First-principles data

[optB88-vdW//rev-vdW-DF2] adsorbed SiH2I2 on NiSi(111) (mixed Ni/Si termination, 2.6 Si/nm² preadsorbed), supercell area of 1.16 nm² (remark: the same calculation in rev-vdW-DF2 missed its lab check on clean surfaces): Ead (negative = bound) = -0.72 eV
[HSE06-D3//r2SCAN+rVV10] acetic acid adsorbed on amorphous SiO2 with 4.1 Si-CH3 per nm², not dissociated, surface concentration 0.69E14 cm-2 (remark: not checked against measurements; one small patch, and a learned potential made the glass; at best metastable, as a reacted form is lower in r2SCAN+rVV10): energy of adsorption, negative when adsorption is favorable = -0.60 eV
[RPBE-D3//r2SCAN+rVV10] Hf(OMe)4 adsorbed on β-Si3N4(0001) with 6.0 F and 6.0 NH per nm², not dissociated, surface concentration 0.67E14 cm-2 (remark: not checked against measurements; counts from the monomer, though the vapour can be largely dimers; at best metastable, as a reacted form is lower in r2SCAN+rVV10): energy of adsorption, negative when adsorption is favorable = -0.70 eV
[optB88-vdW//rev-vdW-DF2] Al(CH3)2I on Al-terminated Al3Ti(110) (remark: the same calculation in rev-vdW-DF2 missed its lab check; an adsorbate has partly split; some starts fell apart, so it may be short-lived): Ead (negative = bound) = -1.30 eV, E_f (vs. Al(s), CH4(g), HI(g), H2(g)) = -1.23 eV
[ωB97M-V//r2SCAN+rVV10] SiHMe3 adsorbed on amorphous Al2O3 with 7.2 OH per nm², not dissociated, surface concentration 0.90E14 cm-2 (remark: not checked against measurements; one small patch, and a learned potential made the glass; the surface is metastable, as it has a lower form): energy of adsorption, negative when adsorption is favorable = -0.65 eV
[r2SCAN+rVV10//rev-vdW-DF2] HCHO adsorbed on Co/Si-terminated CoSi2(110) (remark: the same calculation in rev-vdW-DF2 missed its lab check): Ead (negative = bound) = -2.18 eV, E_f [CH4(g)/H2O(g)/H2(g) reference] = 0.43 eV
[rev-vdW-DF2] Ru(dmbd)(CO)3 adsorbed on Ru(0001) precovered with 7.5 NH per nm², 1.59 nm² cell, dmbd: 2,3-dimethylbutadiene (remark: this method missed its lab check on clean surfaces): Ead (negative = bound) = -2.96 eV
[RPBE//rev-vdW-DF2] Hdmap adsorbed on Al/Ni-terminated NiAl(110), Hdmap: 1-dimethylamino-2-propanol (remark: the same calculation in rev-vdW-DF2 missed its lab check): Ead (negative = bound) = -0.12 eV, ΔE_form (ref. CH4(g), H2O(g), NH3(g), H2(g)) = 5.51 eV
[rev-vdW-DF2] AlCl3 adsorbed on W(110) (remark: this method missed its lab check; some starts fell apart, so it may be short-lived): Ead (negative = bound) = -2.45 eV, E_form (ref. Al(s), HCl(g), H2(g)) = -5.46 eV
[ωB97M-V//r2SCAN+rVV10] W(CO)6* on m-HfO2(001) fluorinated with 7.6 bridging F per nm², not dissociated, surface concentration 0.95E14 cm-2 (remark: not checked against measurements; one of several forms of this termination; the surface is metastable, as it has a lower form): energy of adsorption, negative when adsorption is favorable = -1.06 eV
[optB88-vdW//rev-vdW-DF2] adsorbed MoO2 on Mo(321) with preadsorbed Si at 16.2 atoms/nm², supercell area of 1.11 nm² (remark: the same calculation in rev-vdW-DF2 missed its lab check on clean surfaces; the surface itself rearranges): Ead (negative = bound) = -6.02 eV, change in adsorbate binding energy from the clean surface (positive = weakened, negative = strengthened) = 1.55 eV
[optB88-vdW//rev-vdW-DF2] AlH3(N(CH3)3) adsorbed on Al-terminated RuAl(100) precovered with 16.7 O per nm², 1.07 nm² cell (remark: the same calculation in rev-vdW-DF2 missed its lab check on clean surfaces; the surface itself rearranges; the layer rearranges into a lower form than its reference; an adsorbed state may be short-lived; it may split as it lands; the layer has a lower arrangement that the search missed): Ead (negative = bound) = -0.46 eV
[rev-vdW-DF2//r2SCAN+rVV10] O3 on the unhydroxylated clean wz-ZnO(10-10) surface, not dissociated, surface concentration 0.75E14 cm-2 (remark: the gap nearly closes, so it's sensitive to the cell and method): energy of adsorption, negative when adsorption is favorable = -0.96 eV
[vdW-DF2] benzotriazole adsorbed on bare cubic TaN(100), distorted, not dissociated, surface concentration 0.65E14 cm-2 (remark: the same calculation in r2SCAN+rVV10 missed its lab check; the thin slab distorts; the surface is metastable, as it has a lower form): energy of adsorption, negative when adsorption is favorable = -1.93 eV
[r2SCAN+rVV10//rev-vdW-DF2] Cu(acac)2 adsorbed on Al-terminated θ-CuAl2(001) precovered with 1.6 acac per nm², 1.83 nm² cell, acac: acetylacetonate (remark: the same calculation in rev-vdW-DF2 missed its lab check on clean surfaces; the surface itself rearranges; the layer rearranges into a higher form than its reference, and a lower one may exist; it may split as it lands): Ead (negative = bound) = -4.18 eV
[r2SCAN+rVV10//rev-vdW-DF2] SiCl2(CH3)2* on Ni(111) (remark: the same calculation in rev-vdW-DF2 missed its lab check): Ead (negative = bound) = -0.66 eV, ΔE_form (ref. CH4(g), SiH4(g), HCl(g), H2(g)) = -2.15 eV
[optB88-vdW//rev-vdW-DF2] CH2NH on the Al/Co-terminated (110) surface of CoAl (remark: the same calculation in rev-vdW-DF2 missed its lab check): Ead (negative = bound) = -1.87 eV, E_f [CH4(g)/NH3(g)/H2(g) reference] = 0.48 eV
[rev-vdW-DF2] HCHO adsorbed on Ir(111) precovered with 1.9 (MeCp) per nm², 1.61 nm² cell (remark: this method missed its lab check on clean surfaces): Ead (negative = bound) = -0.99 eV
[r2SCAN+rVV10] SiH2(NHtBu)2 adsorbed on bare anatase TiO2(101), not dissociated, surface concentration 0.52E14 cm-2 (remark: not checked against measurements; at best metastable, as a reacted form is lower in r2SCAN+rVV10): energy of adsorption, negative when adsorption is favorable = -1.51 eV
[rev-vdW-DF2//r2SCAN+rVV10] adsorbed AlCl3 on β-Ga2O3(010) after fluorination to 2.9 terminal plus 8.7 bridging F per nm², not dissociated, surface concentration 0.73E14 cm-2 (remark: not checked against measurements; counts from the monomer, though the vapour can be largely dimers; the surface is metastable, as it has a lower form): energy of adsorption, negative when adsorption is favorable = -2.16 eV
[ωB97M-V//r2SCAN+rVV10] AlMe2Cl on Cl-terminated Ge(100)-(2×1) with one Cl per dimer atom, not dissociated, surface concentration 0.78E14 cm-2 (remark: not checked against measurements; counts from the monomer, though the vapour can be largely dimers; at best metastable, as a reacted form is lower in r2SCAN+rVV10): energy of adsorption, negative when adsorption is favorable = -0.71 eV
[rev-vdW-DF2] CHCOH* on Cu(111) (remark: this method missed its lab check): Ead (negative = bound) = -1.96 eV, E_f [CH4(g)/H2O(g)/H2(g) reference] = 3.54 eV
[ωB97M-V//r2SCAN+rVV10] Si0.5Ge0.5(100)-(2×1) with H-capped dimers (one H per dimer atom) and adsorbed TaF5, not dissociated, surface concentration 0.82E14 cm-2 (remark: not checked against measurements; one random arrangement of the alloy; counts from the monomer, though the vapour can be largely dimers): energy of adsorption, negative when adsorption is favorable = -0.64 eV
[rev-vdW-DF2//r2SCAN+rVV10] HF adsorbed on GaN(0001) with NH2 on 3/4 of the top Ga atoms and NH3 on the remaining 1/4, not dissociated, surface concentration 0.95E14 cm-2 (remark: not checked against measurements; the slab has an unscreened polarization field; at best metastable, as a reacted form is lower in r2SCAN+rVV10): energy of adsorption, negative when adsorption is favorable = -0.45 eV